First-principles data

| Formula | Case | Functional | Remark | Result |
|---|---|---|---|---|
| SiCl3N(CH3)2 adsorbed on Si-terminated MnP-type RhSi(011) (axes b < a < c) | - | rev-vdW-DF2 | - | ΔE<sub>ZPE</sub> upon adsorption 0.04 eV; total net Bader charge summed over the adsorbate atoms -0.01 e; work-function difference between the surface with and without the adsorbate, one adsorbate per 1.58 nm² -0.71 eV; highest harmonic wavenumber of the adsorbate 3042 cm-1 |
| CH<sub>2</sub>CHCCH adsorbed on the NiSi (010) facet terminated by nickel and silicon (b axis shortest, c axis longest) | - | rev-vdW-DF2 | - | ΔE<sub>ZPE</sub> upon adsorption 0.07 eV; total net Bader charge summed over the adsorbate atoms -2.06 e; work-function difference between the surface with and without the adsorbate, one adsorbate per 1.16 nm² -0.51 eV; highest harmonic wavenumber of the adsorbate 3029 cm-1 |
| cyclo[CH(SiH3)CHCHCHCH] adsorbed on Si-terminated C49-TiSi2(021) (axes a < c < b) | - | rev-vdW-DF2 | - | ΔE<sub>ZPE</sub> upon adsorption -0.02 eV; total net Bader charge summed over the adsorbate atoms -2.59 e; work-function difference between the surface with and without the adsorbate, one adsorbate per 1.36 nm² -0.56 eV; highest harmonic wavenumber of the adsorbate 2951 cm-1 |
| CH<sub>3</sub>NH<sub>2</sub> on the Si-terminated PtSi(011) surface (axes b < a < c) | - | rev-vdW-DF2 | - | ΔE<sub>ZPE</sub> upon adsorption 0.1 eV; total net Bader charge summed over the adsorbate atoms 0.02 e; work-function difference between the surface with and without the adsorbate, one adsorbate per 1.58 nm² -0.87 eV; highest harmonic wavenumber of the adsorbate 3341 cm-1 |
| HCHO(ads) on Al<sub>3</sub>Sc(111) with Al/Sc termination | - | rev-vdW-DF2 | - | ΔE<sub>ZPE</sub> upon adsorption 0.07 eV; total net Bader charge summed over the adsorbate atoms -1.52 e; work-function difference between the surface with and without the adsorbate, one adsorbate per 1.16 nm² -0.17 eV; highest harmonic wavenumber of the adsorbate 2960 cm-1 |
| CH<sub>3</sub>Cl adsorbed on the nitrogen-terminated (10-11) face of epsilon-phase TaN | - | rev-vdW-DF2 | - | ΔE<sub>ZPE</sub> upon adsorption 0.02 eV; total net Bader charge summed over the adsorbate atoms -0.10 e; work-function difference between the surface with and without the adsorbate, one adsorbate per 1.12 nm² -0.60 eV; highest harmonic wavenumber of the adsorbate 3101 cm-1 |
| (CH3)2NNH2 adsorbed on Mo(110) | - | rev-vdW-DF2 | - | ΔE<sub>ZPE</sub> upon adsorption 0.06 eV; total net Bader charge summed over the adsorbate atoms 0.01 e; work-function difference between the surface with and without the adsorbate, one adsorbate per 1.12 nm² -1.32 eV; highest harmonic wavenumber of the adsorbate 3316 cm-1 |
| Co(CO)<sub>3</sub>(NO) on Co(0001) | - | rev-vdW-DF2 | a ligand is bound by another atom than usual; some starts fell apart, so it may be short-lived | ΔE<sub>ZPE</sub> upon adsorption -0.06 eV; total net Bader charge summed over the adsorbate atoms -1.58 e; work-function difference between the surface with and without the adsorbate, one adsorbate per 0.85 nm² 0.47 eV; highest harmonic wavenumber of the adsorbate 2046 cm-1 |
| (CH3)3CNH2 adsorbed on Si-terminated tetragonal MoSi2(112) | - | rev-vdW-DF2 | - | ΔE<sub>ZPE</sub> upon adsorption 0.07 eV; total net Bader charge summed over the adsorbate atoms -0.02 e; work-function difference between the surface with and without the adsorbate, one adsorbate per 1.24 nm² -1.17 eV; highest harmonic wavenumber of the adsorbate 3323 cm-1 |
| CH<sub>3</sub>CH<sub>2</sub>CH<sub>3</sub> adsorbed at the Al-terminated γ-TiAl(110) surface | - | rev-vdW-DF2 | - | ΔE<sub>ZPE</sub> upon adsorption 0.01 eV; total net Bader charge summed over the adsorbate atoms -0.06 e; work-function difference between the surface with and without the adsorbate, one adsorbate per 1.37 nm² -0.07 eV; highest harmonic wavenumber of the adsorbate 2998 cm-1 |
| RhF<sub>5</sub> on Rh(111) | - | rev-vdW-DF2 | - | ΔE<sub>ZPE</sub> upon adsorption 0.01 eV; total net Bader charge summed over the adsorbate atoms -1.32 e; work-function difference between the surface with and without the adsorbate, one adsorbate per 1.01 nm² 1.52 eV; highest harmonic wavenumber of the adsorbate 576 cm-1 |
| Hf(CH3)2Cp2 adsorbed on Hf/N-terminated HfN(100) | - | rev-vdW-DF2 | the program warned about an electronic state | ΔE<sub>ZPE</sub> upon adsorption 0 eV; total net Bader charge summed over the adsorbate atoms -0.24 e; work-function difference between the surface with and without the adsorbate, one adsorbate per 1.54 nm² -0.50 eV; highest harmonic wavenumber of the adsorbate 3153 cm-1 |
| BH<sub>2</sub>Cl on Cu(111) | - | rev-vdW-DF2 | - | ΔE<sub>ZPE</sub> upon adsorption 0.02 eV; total net Bader charge summed over the adsorbate atoms -0.39 e; work-function difference between the surface with and without the adsorbate, one adsorbate per 0.9 nm² -0.02 eV; highest harmonic wavenumber of the adsorbate 2214 cm-1 |
| 1,3-cyclohexadiene molecule adsorbed on the (211) surface of iridium | chd: 1,3-cyclohexadiene | rev-vdW-DF2 | - | ΔE<sub>ZPE</sub> upon adsorption 0.03 eV; total net Bader charge summed over the adsorbate atoms -0.03 e; work-function difference between the surface with and without the adsorbate, one adsorbate per 1.09 nm² -0.94 eV; highest harmonic wavenumber of the adsorbate 3063 cm-1 |
| Al(CH<sub>3</sub>)<sub>3</sub> adsorbed on Al-terminated theta-CuAl<sub>2</sub>(001) | - | rev-vdW-DF2 | - | ΔE<sub>ZPE</sub> upon adsorption 0.02 eV; total net Bader charge summed over the adsorbate atoms -0.25 e; work-function difference between the surface with and without the adsorbate, one adsorbate per 1.46 nm² -0.05 eV; highest harmonic wavenumber of the adsorbate 3016 cm-1 |
| SiH3Cl adsorbed on Si-terminated Mo3Si(110) | - | rev-vdW-DF2 | - | ΔE<sub>ZPE</sub> upon adsorption 0.01 eV; total net Bader charge summed over the adsorbate atoms -0.44 e; work-function difference between the surface with and without the adsorbate, one adsorbate per 1.35 nm² 0.21 eV; highest harmonic wavenumber of the adsorbate 2135 cm-1 |
| CH3CHNCH3 adsorbed on Sc/Si-terminated ScSi(010) (axes c < a < b) | - | rev-vdW-DF2 | the program warned about an electronic state | ΔE<sub>ZPE</sub> upon adsorption -0.03 eV; total net Bader charge summed over the adsorbate atoms -1.11 e; work-function difference between the surface with and without the adsorbate, one adsorbate per 1.16 nm² 0.30 eV; highest harmonic wavenumber of the adsorbate 2969 cm-1 |
| SiCl<sub>3</sub>OC(CH<sub>3</sub>)(CHC(CH<sub>3</sub>)(O))/CoSi<sub>2</sub>(110) (Co/Si termination) | - | rev-vdW-DF2 | a lower, chelated state may have been missed | ΔE<sub>ZPE</sub> upon adsorption -0.01 eV; total net Bader charge summed over the adsorbate atoms -1.50 e; work-function difference between the surface with and without the adsorbate, one adsorbate per 1.62 nm² -0.52 eV; highest harmonic wavenumber of the adsorbate 3043 cm-1 |
| SiO on Al-terminated Al<sub>3</sub>Ta(110) | - | rev-vdW-DF2 | - | ΔE<sub>ZPE</sub> upon adsorption 0.03 eV; total net Bader charge summed over the adsorbate atoms -1.87 e; work-function difference between the surface with and without the adsorbate, one adsorbate per 1.4 nm² 0.17 eV; highest harmonic wavenumber of the adsorbate 519 cm-1 |
| CH<sub>3</sub>N(CH<sub>3</sub>)CHCHN(CH<sub>3</sub>)CH<sub>3</sub> on Ni-terminated δ-Ni<sub>2</sub>Si(100), axes b < a < c | - | rev-vdW-DF2 | - | ΔE<sub>ZPE</sub> upon adsorption 0.03 eV; total net Bader charge summed over the adsorbate atoms 0.07 e; work-function difference between the surface with and without the adsorbate, one adsorbate per 1.05 nm² -1.49 eV; highest harmonic wavenumber of the adsorbate 3079 cm-1 |
| TaCl3 adsorbed on Si-terminated TaSi2(10-12) | - | rev-vdW-DF2 | the surface itself rearranges | ΔE<sub>ZPE</sub> upon adsorption 0.03 eV; total net Bader charge summed over the adsorbate atoms -0.29 e; work-function difference between the surface with and without the adsorbate, one adsorbate per 1.53 nm² 0.25 eV; highest harmonic wavenumber of the adsorbate 332 cm-1 |
| SiH<sub>3</sub>Cl on CsCl-type RuSi(110) terminated by both Ru and Si | - | rev-vdW-DF2 | some starts fell apart, so it may be short-lived | ΔE<sub>ZPE</sub> upon adsorption -0.02 eV; total net Bader charge summed over the adsorbate atoms 0.03 e; work-function difference between the surface with and without the adsorbate, one adsorbate per 0.97 nm² 0.04 eV; highest harmonic wavenumber of the adsorbate 2162 cm-1 |
| AlH<sub>2</sub>I(ads) on IrAl(110) with Al/Ir termination | - | rev-vdW-DF2 | a bond is so stretched that an adsorbate may be little more than its pieces | ΔE<sub>ZPE</sub> upon adsorption 0.05 eV; total net Bader charge summed over the adsorbate atoms 0.86 e; work-function difference between the surface with and without the adsorbate, one adsorbate per 1.02 nm² -0.21 eV; highest harmonic wavenumber of the adsorbate 1938 cm-1 |
| WOCl<sub>4</sub>* on Si-terminated t-WSi<sub>2</sub>(112) | - | rev-vdW-DF2 | some starts fell apart, so it may be short-lived | ΔE<sub>ZPE</sub> upon adsorption 0.01 eV; total net Bader charge summed over the adsorbate atoms -1.52 e; work-function difference between the surface with and without the adsorbate, one adsorbate per 1.24 nm² 0.92 eV; highest harmonic wavenumber of the adsorbate 687 cm-1 |